Computed values

* Cr<sub>2</sub>NPtW (P4/mmm, no. 123): r²SCAN electronic density of states near the Fermi level (within about 0.4 eV) 0.700 states/eV per atom, largest on-site spin moment 2.251 μB
* CuMnPd<sub>14</sub> (P4/mmm, no. 123), neutral Pd vacancy defect (site 3 of 5), supercell of 32 atoms: GGA-PBEsol electronic density of states near the Fermi level (within about 0.4 eV) 1.378 states/eV per atom, spin polarization near E<sub>F</sub> 5.63 %, net magnetic moment of the simulation cell (spin only) 10.4 μB, largest on-site spin moment 3.910 μB